DFT results

| Crystal | Symmetry | System | Theory | Strain normal to the (0001) plane [%] |
|---|---|---|---|---|
| AlGaLaO6Y | R3, rhombohedral | -3% isotropic strain within the (0001) plane | PBE | 2.007 |
| CoInNi | P3m1, trigonal | +1% isotropic strain within the (0001) plane | PBEsol | -0.613 |
| LaNdO3 | P3m1, trigonal | -1.6% isotropic strain within the (0001) plane | LDA | 2.001 |
| alpha-GeTe | R3m | -1.6% biaxial strain in the (0001) plane | PBEsol | 1.504 |